First-principles data

When WCaSrO$_{5}$ (P1, #1) is calculated with MACE-MPA-0 (machine-learned potential), the shear sound speed (polycrystalline) is 2.064 km s⁻¹ and the θ$_{D}$^el is 271.0 K.
We ran MS-PBEl on Al$_{5}$In (P4/mmm, #123) and found that its D(E) averaged from about 0.4 eV below to about 0.4 eV above E$_{F}$ is 0.442 states/eV per atom.
When the (10$\bar{1}$0) surface of Al$_{3}$FeLa$_{3}$Si$_{2}$ (P$\bar{6}$2m, #189) (18.3 Å thick film) is calculated with HISS, the E$_{vac}$ − E$_{F}$ is 2.97 eV.
We ran DFT-PBEsol on Al$_{8}$Mo$_{2}$Nb (C2/m, #12) and found that its θ$_{D}$^el is 586.8 K.
We ran DFT-PBEsol on a neutral Zr vacancy (next to 6 Al, 7 Au and 1 Ni) in Zr2NiAu3Al2 (P3m1) (32-atom cell) and found that its D(E) averaged from about 0.4 eV below to about 0.4 eV above E$_{F}$ is 0.473 states/eV per atom.
We ran PET-OMAD-S (machine-learned potential) on the (100) surface of ZrAgAl (I4mm) (10.6 Å film) and found that its surface energy γ is 1.81 J m-2.
When AlZr$_{2}$HfC (Cmc2$_{1}$, #36) is calculated with PET-OMat-S (machine-learned potential), the VRH shear modulus G is 79.34 GPa, the aggregate Young's modulus Y (VRH) is 197.4 GPa, the highest Gamma-point phonon wavenumber of the calculated cell is 555.4 cm⁻¹, the mixing enthalpy with respect to Cmcm Zr$_{3}$AlC and Cmcm Hf$_{3}$AlC is 0.220 meV atom⁻¹, the Poisson's ratio (Hill) is 0.244 and the aggregate compressional wave velocity V$_{P}$ is 5.610 km s⁻¹.
When Sn$_{3}$MoS$_{4}$Te$_{4}$ (Cm, #8) is calculated with rMS-RPBEl, the D(E) averaged from about 0.4 eV below to about 0.4 eV above E$_{F}$ is 0.484 states/eV per atom.
When a neutral Cd monovacancy (VCd) (site 4 of 5) in ZnCd$_{5}$STe$_{5}$ (P3m1, #156) (calculated in a cell of 36 atoms) is calculated with DFT-PBEsol (remark: doubtful: the moment doesn't fit the electron count, so bands are partly filled on this k-mesh), the total magnetic moment per cell is 0.622 μ_B and the largest single-site spin moment (m$_{max}$) is 0.050 μ_B.
When the (101) surface of Pt$_{3}$Mg$_{5}$ (I4/mcm, #140) (11.7 Å thick film) is calculated with HSE12s (remark: doubtful), the D(E) averaged from about 0.2 eV below to about 0.2 eV above E$_{F}$ is 0.366 states/eV per atom.
In experiments on Pd2Si (P-62m), the work function is 5.1 eV (approximate mid-value of reported values). When the (311) surface of Pd$_{2}$Si (Fm$\bar{3}$m, #225) (11.9 Å thick film) is calculated with DFT-PBEsol, the E$_{vac}$ − E$_{F}$ is 4.63 eV.
When a neutral Ni vacancy in NbIrNi4 (F-43m) (24-atom cell, from the pure elements) is calculated with DFT-HSE06 (remark: doubtful: it includes the strain energy of another functional's geometry), the energy of formation is -1.53 eV.
When a (001) film of Pt2SnBi (about 15 Å thick ({10-10} on the underlying hexagonal axes), with Sb for the outermost Bi) is calculated with optB88-vdW (remark: doubtful), the D(E) averaged from about 0.2 eV below to about 0.2 eV above E$_{F}$ is 0.471 states/eV per atom.
We ran HSE12+SOC on the (001) surface of Ca5Se4Te (I4/m) (11.9 Å film) and found that its EA is 2.13 eV.
When Ag$_{5}$ScY$_{4}$ (P4/mmm, #123) is calculated with PET-OMAD-S (machine-learned potential), the elastic constant C$_{44}$ is 37.04 GPa, the Poisson's ratio (Hill) is 0.326, the aggregate compressional wave velocity V$_{P}$ is 3.926 km s⁻¹, the shear sound speed (polycrystalline) is 1.996 km s⁻¹ and the θ$_{D}$^el is 236.9 K.
We ran DFT-r2SCAN on Sc4Li2Al3Ga (Amm2) and found that its D(E) averaged from about 0.4 eV below to about 0.4 eV above E$_{F}$ is 0.695 states/eV per atom and its mixing enthalpy with respect to P4/mbm Sc$_{2}$LiGa$_{2}$ and P4/mbm Sc$_{2}$LiAl$_{2}$ is 1.330 meV atom⁻¹.
When Ge incorporated on the C sublattice (GeC) (next to 6 Ti) in GaTiHfC (P$\bar{3}$m1, #164) (sublattice concentration 1/8) is calculated with DFT-HSE06 (remark: doubtful: it includes the strain energy of another functional's geometry), the substitution energy is 3.05 eV.
When a neutral Rh monovacancy (VRh) in RhIr (R$\bar{3}$m, #166) (calculated in a cell of 32 atoms) is calculated with DFT-r2SCAN, the D(E) averaged from about 0.4 eV below to about 0.4 eV above E$_{F}$ is 1.126 states/eV per atom.
We ran DFT-r2SCAN on a neutral Ca-on-Co antisite in CaCoAsO4F (C2/c) (32-atom cell) and found that its total magnetic moment per cell is 9 μ_B and its largest single-site spin moment (m$_{max}$) is 2.636 μ_B.
When Zr substituting for La in La3HfBi5 (P63/mcm) (1 in 12) is calculated with DFT-PBEsol, the substitution energy is 2.16 eV.
When the (0001) surface of Mg3Zr4 (P63/m) (5.0 Å film) is calculated with DFT-HSE06, the E$_{vac}$ − E$_{F}$ is 3.79 eV.
When Fe incorporated on the Mo sublattice (FeMo) (next to 4 Mo and 4 W) in Mo$_{3}$W (Fm$\bar{3}$m, #225) (doped with 8.33% iron) is calculated with DFT-r2SCAN (remark: doubtful: the moment doesn't fit the electron count, so bands are partly filled on this k-mesh), the total magnetic moment per cell is 2.949 μ_B and the largest single-site spin moment (m$_{max}$) is 2.782 μ_B.
We ran HISS on Ga$_{2}$Cu$_{5}$In (I4/mmm, #139) and found that its calculated energy band gap is 0.00 eV.
When Au incorporated on the Pd sublattice (AuPd) in Al$_{3}$Pd$_{2}$PtZr$_{3}$ (P31m, #157) (sublattice concentration 1/6) is calculated with optB88-vdW (remark: doubtful: it includes the strain energy of another functional's geometry), the substitution energy is 0.16 eV.